SrCu2S2 (space group P-3m1) / r2SCAN with the gap of HSE06, with independent particles / extinction coefficient κ of the film at a wavelength of 193 nm 1.03 / film RI at 193 nm 2.30
InGa2Al2Sb5 (space group C2) / HSEsol / calculated band gap 1.35 eV
Sr3Bi2O (space group Pbam), temperature: 300, bands: hse06, doping: 20 / Boltzmann transport with scattering in proportion to the density of states (r2SCAN's bands fitted to HSE06's, with spin-orbit coupling) / Seebeck coefficient at 300 K and an electron concentration of 10²⁰ cm⁻³ with a scattering rate proportional to the density of states -135 μV/K / Seebeck coefficient α at 300 K for 10²⁰ cm⁻³ hole doping with relaxation time τ ∝ 1/DOS 10 μV/K
rubidium bismuth molybdate (space group P2_1/c) / DFT-r2SCAN / average volume per atom 15.5 A^3/atom